Q: What does LAK on r²SCAN geometries give for an O atom (bonded to 2 In and 1 Ga at 1.82 to 2.32 Å) in amorphous InGaZnO4 (cooled at 270 K/ps) (defect-free, quenched sample 6) (remark: such values missed their lab check; a learned potential made the glass; the sign means little, as η is near 1)?
A: The ¹⁷O quadrupolar coupling constant C_Q is -4.68 MHz.